monoclinic IrAgCu4 (Pm) by LDA (remark: doubtful: it includes the strain energy of another functional's geometry) → enthalpy of formation 0.12 eV/atom